clean Cu(100) surface, surface Cu atom (bonded to 8 Cu, and to C of the adsorbate; 0.1 Å above the adsorbate-free surface's top heavy atom; one of 2 alike) beside intact adsorbed aniline, coverage 0.99 per nm² / PBEsol ΔSCF on r2SCAN+rVV10 geometries (remark: its lab check passed, but had no case like this) / core-level Cu 2p3/2 binding energy (from the Fermi level, calibrated to one measured line) 932.63 eV / core-level Cu 2p3/2 binding-energy shift (relative to the substrate's own line) -0.18 eV